Calculated properties

When polar orthorhombic (Pca21) ZrO2 with Sc on 18.8% of the cation sites and compensating vacancies on 4.69% of the O sites (stress-free, one quasi-random Zr26Sc6O61 cell, lowest unconstrained path found for polarization reversal in 32 formula units) is calculated with PBEsol (remark: not checked against measurements; a more distorted form of the stress-free polar phase is lower), the polarisation switching barrier is 13.3 meV per formula unit.

When Gd-doped polar orthorhombic ZrO$_2$ (Pca2₁) with Gd on 6.25% of cation sites and charge-compensating vacancies on 1.56% of O sites (unstressed, one Zr$_{30}$Gd$_2$O$_{63}$ SQS, uniform polarization inversion, polar → tetragonal → reversed polar) is calculated with r²SCAN (remark: not checked against measurements), the polarisation switching barrier is 27.2 meV per formula unit, the relative energy of the reversed state (initial state = 0, dopants not redistributed) is 15.0 meV per formula unit and the half the switched polarization along c is 46.1 μC cm⁻².

We ran PBEsol on polar orthorhombic Hf$_{0.5}$Zr$_{0.5}$O$_2$ with Ge substituting for 6.25% of the cations ((001) film biaxially strained by -2%, one Hf$_{15}$Zr$_{15}$Ge$_2$O$_{64}$ SQS, P reversal in 32 f.u., lowest path found, path unconstrained) (remark: not checked against measurements) and found that its polarisation switching barrier is 19.8 meV per formula unit.

We ran r²SCAN on polar orthorhombic (Pca21) ZrO2 with Ca on 3.12% of the cation sites and compensating vacancies on 1.56% of the O sites ((111) film at -1% biaxial strain, one quasi-random Zr31CaO63 cell, uniform polarization reversal through the tetragonal structure) (remark: not checked against measurements) and found that its polarisation switching barrier is 33.9 meV per formula unit, its relative energy of the reversed state (initial state = 0, dopants not redistributed) is 16.4 meV per formula unit and its half the switched polarization along c is 48.7 μC cm⁻².

We ran LDA on polar orthorhombic (Pca21) ZrO2 with Al on 3.12% of the cation sites, Gd on 3.12% of the cation sites and compensating vacancies on 1.56% of the O sites (stress-free, one quasi-random Zr30AlGdO63 cell, uniform polarization reversal through the tetragonal structure) (remark: not checked against measurements) and found that its polarisation switching barrier is 18.5 meV per formula unit, its relative energy of the reversed state (initial state = 0, dopants not redistributed) is 7.8 meV per formula unit and its half the switched polarization along c is 46.8 μC cm⁻².

When Gd-doped polar orthorhombic Hf$_{0.5}$Zr$_{0.5}$O$_2$ (Pca2₁) with Gd on 6.25% of cation sites and charge-compensating vacancies on 1.56% of O sites ((111)-oriented film at -3% epitaxial strain, biaxial, one Hf$_{15}$Zr$_{15}$Gd$_2$O$_{63}$ special quasirandom structure, uniform switching in which polar layers become spacers and vice versa) is calculated with r2SCAN+rVV10 (remark: not checked against measurements), the polarisation switching barrier is 37.4 meV per formula unit, the relative energy of the reversed state (initial state = 0, dopants not redistributed) is 21.5 meV per formula unit, the half the switched polarization along c is 53.8 μC cm⁻² and the projection of the spontaneous electric polarisation onto the film normal is 32.5 μC cm⁻².

We ran PBEsol on wurtzite AlN with 8.33% Ca and 4.17% V on the cation sublattice (fully relaxed, one Al$_{42}$Ca$_4$V$_2$N$_{48}$ SQS, lowest unconstrained polarization switching pathway found for 48 f.u.) (remark: not checked against measurements) and found that its polarisation switching barrier is 65.6 meV per formula unit.

When Pca21-phase Hf$_{0.5}$Zr$_{0.5}$O$_2$ doped with 6.25% Al and 3.12% Si (cation-site basis) and containing 1.56% compensating O vacancies (O-site basis) (no applied stress, Zr$_{15}$Hf$_{14}$Al$_2$SiO$_{63}$ quasirandom supercell (one configuration), homogeneous reversal via polar-spacer layer interchange) is calculated with PBEsol (remark: not checked against measurements; the polar phase is strongly distorted), the polarisation switching barrier is 29.2 meV per formula unit, the relative energy of the reversed state (initial state = 0, dopants not redistributed) is 19.4 meV per formula unit and the half the switched polarization along c is 35.3 μC cm⁻².

We ran r2SCAN+rVV10 on the polar Pca2₁ phase of ZrO$_2$ with 12.5 cat.% Ta and N on 6.25% of anion sites (fully relaxed, one Zr$_{28}$Ta$_4$O$_{60}$N$_4$ SQS, lowest unconstrained polarization switching pathway found for 32 f.u.) (remark: not checked against measurements) and found that its polarisation switching barrier is 41.3 meV per formula unit.

When Pca21-phase Hf$_{0.5}$Zr$_{0.5}$O$_2$ doped with 12.5% Y and 6.25% Ti (cation-site basis) and containing 3.12% compensating O vacancies (O-site basis) (fully relaxed, one Hf$_{13}$Zr$_{13}$Y$_4$Ti$_2$O$_{62}$ SQS, lowest unconstrained polarization switching pathway found for 32 f.u.) is calculated with LDA (remark: not checked against measurements), the polarisation switching barrier is 59.5 meV per formula unit.

When HfO$_2$ in the polar orthorhombic Pca2_1 phase ((111) film, biaxial strain ε = -2%, uniform switching, spacer layer becoming polar and polar layer becoming spacer) is calculated with LDA (remark: not checked against measurements), the polarisation switching barrier is 66.4 meV per formula unit and the half the switched polarization along c is 60.7 μC cm⁻².

We ran r2SCAN+rVV10 on polar orthorhombic Hf$_{0.5}$Zr$_{0.5}$O$_2$ with Ce substituting for 6.25% of the cations ((111) thin film, in-plane biaxial strain +2%, one Hf$_{15}$Zr$_{15}$Ce$_2$O$_{64}$ quasirandom supercell, homogeneous ferroelectric switching with the path passing through the tetragonal polymorph) (remark: not checked against measurements; the tetragonal structure is distorted) and found that its polarisation switching barrier is 36.2 meV per formula unit, its relative energy of the reversed state (initial state = 0, dopants not redistributed) is -4.3 meV per formula unit, its half the switched polarization along c is 45.7 μC cm⁻² and its projection of the spontaneous electric polarisation onto the film normal is 26.0 μC cm⁻².

We ran HSE06 on r2SCAN+rVV10 geometries on polar orthorhombic (Pca21) ZrO2 with Sc on 6.25% of the cation sites and compensating vacancies on 1.56% of the O sites ((001) film at +3% biaxial strain, one quasi-random Zr30Sc2O63 cell, uniform polarization reversal with oxygen crossing the cation planes, through Pbcm) (remark: not checked against measurements) and found that its polarisation switching barrier is 188.5 meV per formula unit.

We ran r2SCAN+rVV10 on w-Al$_{0.75}$Sc$_{0.25}$N:Y with Y at 16.7% of cation sites ((0001) film with ε$_{xx}$ = ε$_{yy}$ = 0% in the film plane, one Al$_{28}$Sc$_{12}$Y$_8$N$_{48}$ SQS supercell, all dipoles reversed together via the layered hexagonal structure) (remark: not checked against measurements) and found that its polarisation switching barrier is 236.9 meV per formula unit and its relative energy of the reversed state (initial state = 0, dopants not redistributed) is -1.9 meV per formula unit.

We ran r2SCAN+rVV10 on HfO$_2$ (polar orthorhombic, No. 29) doped with La and Nb on 6.25% and 6.25% of the cation sites respectively (zero stress, one Hf$_{28}$La$_2$Nb$_2$O$_{64}$ SQS supercell, coherent switching, oxygen moving across the cation planes, Pbcm pathway) (remark: not checked against measurements) and found that its polarisation switching barrier is 146.6 meV per formula unit, its relative energy of the reversed state (initial state = 0, dopants not redistributed) is 2.3 meV per formula unit and its half the switched polarization along c is 68.0 μC cm⁻².

When polar orthorhombic HfO$_2$ with Si substituting for 3.12% of the cations (zero stress, one Hf$_{31}$SiO$_{64}$ SQS supercell, coherent switching, oxygen moving across the cation planes, Pbcm pathway) is calculated with r2SCAN+rVV10 (remark: not checked against measurements), the polarisation switching barrier is 180.1 meV per formula unit, the relative energy of the reversed state (initial state = 0, dopants not redistributed) is 0.1 meV per formula unit and the half the switched polarization along c is 73.3 μC cm⁻².

When the polar Pca2₁ phase of Hf$_{0.5}$Zr$_{0.5}$O$_2$ with 6.25 cat.% La and F on 3.12% of anion sites (no applied stress, Hf$_{15}$Zr$_{15}$La$_2$O$_{62}$F$_2$ quasirandom supercell (one configuration), homogeneous reversal via polar-spacer layer interchange) is calculated with HSE06 on r2SCAN+rVV10 geometries (remark: not checked against measurements; the band's highest image may be no saddle; may be too low, as this method's own top may lie elsewhere; another path to the same state is lower), the polarisation switching barrier is 36.5 meV per formula unit.

We ran r²SCAN on Hf$_{0.5}$Zr$_{0.5}$O$_2$ in the polar orthorhombic Pca2_1 phase (fully relaxed, one Hf$_{16}$Zr$_{16}$O$_{64}$ SQS, lowest unconstrained polarization switching pathway found for 32 f.u.) (remark: not checked against measurements) and found that its polarisation switching barrier is 61.4 meV per formula unit.

We ran r2SCAN+rVV10 on w-AlN:Sc with Sc at 33.3% of cation sites ((0001) film with ε$_{xx}$ = ε$_{yy}$ = -1% in the film plane, one Al$_{32}$Sc$_{16}$N$_{48}$ SQS supercell, all dipoles reversed together via the layered hexagonal structure) (remark: not checked against measurements) and found that its polarisation switching barrier is 299.1 meV per formula unit and its relative energy of the reversed state (initial state = 0, dopants not redistributed) is 1.3 meV per formula unit.

We ran HSE06 on r2SCAN+rVV10 geometries on Sr-doped polar orthorhombic HfO$_2$ (Pca2₁) with Sr on 3.12% of cation sites and charge-compensating vacancies on 1.56% of O sites (Hf$_{31}$SrO$_{63}$ SQS (one configuration), (001) film strained biaxially by 0%, collective polarization reversal, anions crossing the cation planes, Pbcm-mediated) (remark: not checked against measurements) and found that its polarisation switching barrier is 190.2 meV per formula unit.

When Er-doped polar orthorhombic HfO$_2$ (Pca2₁) with Er on 12.5% of cation sites and charge-compensating vacancies on 3.12% of O sites (fully relaxed, one Hf$_{28}$Er$_4$O$_{62}$ SQS, lowest unconstrained polarization switching pathway found for 32 f.u.) is calculated with r²SCAN (remark: not checked against measurements; its saddle is one of uniform reversal), the polarisation switching barrier is 36.2 meV per formula unit.

We ran r2SCAN+rVV10 on Al-doped polar orthorhombic HfO$_2$ (Pca2₁) with Al on 6.25% of cation sites and charge-compensating vacancies on 1.56% of O sites ((111)-oriented film at -2% epitaxial strain, biaxial, one Hf$_{30}$Al$_2$O$_{63}$ special quasirandom structure, uniform switching in which polar layers become spacers and vice versa) (remark: not checked against measurements; the polar phase is strongly distorted; the saddle didn't fully converge; the band's highest image may be no saddle) and found that its polarisation switching barrier is 28.9 meV per formula unit.

When AlN in the B4 (wurtzite) structure ((0001) film, -1% biaxial strain, homogeneous polarization switching via the h-BN-like structure) is calculated with RPA@r2SCAN on r2SCAN+rVV10 geometries (remark: not checked against measurements), the polarisation switching barrier is 517.4 meV per formula unit.

When polar orthorhombic (Pca21) Hf0.5Zr0.5O2 with Y on 6.25% of the cation sites and compensating vacancies on 1.56% of the O sites ((111) film at +2% biaxial strain, one quasi-random Hf15Zr15Y2O63 cell, uniform polarization reversal through the tetragonal structure) is calculated with PBEsol (remark: not checked against measurements), the polarisation switching barrier is 30.9 meV per formula unit, the relative energy of the reversed state (initial state = 0, dopants not redistributed) is 9.9 meV per formula unit and the half the switched polarization along c is 44.0 μC cm⁻².